[MACE-MPA-0 (machine-learned potential)] Ta2O5 (tantala) [No. 65], initial space group Cmmm: ΔHf = -3.04 eV atom⁻¹; vs lab value: Ta2O5 (phase not stated): formation enthalpy -2062 kJ/mol
[r²SCAN-L] Ta3Mo4 [No. 139] (remark: doubtful: it includes the strain energy of another functional's geometry): ΔHf = -0.19 eV atom⁻¹
[SCAN+rVV10] Ti2Rh4Ni2B [I4/mmm] (remark: doubtful: it includes the strain energy of another functional's geometry): ΔHf = -0.70 eV atom⁻¹
[PBEsol] Y3Rh2CuIn3 [P-62m]: ΔHf = -0.68 eV atom⁻¹
[PBEsol] AuSnSb [No. 156]: ΔHf = -0.12 eV atom⁻¹
[AM05] CsRbLi4As2 [No. 25] (remark: doubtful: it includes the strain energy of another functional's geometry): ΔHf = -0.54 eV atom⁻¹
[r²SCAN+SOC] Hg5ZnSTe5 [No. 156]: ΔHf = -0.25 eV atom⁻¹
[LDA] ZrTaAg8 [No. 65]: ΔHf = 0.06 eV atom⁻¹
[PET-OMat-S (machine-learned potential)] TaWSi [No. 189]: ΔHf = -0.40 eV atom⁻¹
[SevenNet-l3i5 (machine-learned potential)] ZnCdS4 [No. 14]: ΔHf = -0.33 eV atom⁻¹
[HSE06] TaSe2 (tantalum diselenide) [No. 136]: ΔHf = -0.67 eV atom⁻¹
[HSE06+D3(BJ)] C6H8In2O4 [No. 2] (remark: doubtful: it includes the strain energy of another functional's geometry): ΔHf = -0.48 eV atom⁻¹
[PBEsol] Pb4CdSeTe4 [I4/mmm]: ΔHf = -0.35 eV atom⁻¹
[AM05] Pt3Mn4 [No. 146] (remark: not the ground state; doubtful: it includes the strain energy of another functional's geometry): ΔHf = 0.01 eV atom⁻¹
[OFR2] ZrNiSi3 [No. 10] (remark: doubtful: it includes the strain energy of another functional's geometry): ΔHf = -0.62 eV atom⁻¹
[PBEsol] PbIn2Se2Te2 [No. 119]: ΔHf = -0.22 eV atom⁻¹
[PBEsol] K2ZrCu2S4 [C2/m]: ΔHf = -1.15 eV atom⁻¹
[MACE-MPA-0 (machine-learned potential)] YSc4Ir5 [P4/mmm]: ΔHf = -0.96 eV atom⁻¹
[r²SCAN+rVV10] TiPtTe4 [No. 10] (remark: doubtful: it includes the strain energy of another functional's geometry): ΔHf = -0.54 eV atom⁻¹
[WC] AuPbTeF [P4/nmm] (remark: doubtful: it includes the strain energy of another functional's geometry): ΔHf = -0.87 eV atom⁻¹
[r2SCAN] MnNiS2O8 [No. 164]: ΔHf = -1.48 eV atom⁻¹
[MS2] PtAuPb2 [No. 164] (remark: doubtful: it includes the strain energy of another functional's geometry): ΔHf = -0.14 eV atom⁻¹
[PBEsol] MgHg4S4Te [No. 119]: ΔHf = -0.39 eV atom⁻¹
[vdW-DF3-opt2] Mg3Hg2STe4 [No. 160]: ΔHf = -0.61 eV atom⁻¹
[r2SCAN] UPdSb2 [P4/nmm]: ΔHf = -0.59 eV atom⁻¹
[r²SCAN+rVV10] Sc4GaC2Sb [No. 187]: ΔHf = -0.81 eV atom⁻¹
[SevenNet-0 (machine-learned potential)] CrTl [No. 227]: ΔHf = 0.80 eV atom⁻¹
[MS-PBEl] Hf3S2Te4 [No. 156] (remark: doubtful: it includes the strain energy of another functional's geometry): ΔHf = -1.05 eV atom⁻¹
[MACE-MPA-0 (machine-learned potential)] ZrNbFe2Ir2Ga2 [No. 115]: ΔHf = -0.42 eV atom⁻¹
[PET-OMat-S (machine-learned potential)] MgFe2Pd9 [No. 139]: ΔHf = -0.23 eV atom⁻¹
[LAK] Ti4AlSnC2 [P-6m2]: ΔHf = -0.72 eV atom⁻¹
[PBEsol] CaCu2SiSe3Te [No. 40]: ΔHf = -0.58 eV atom⁻¹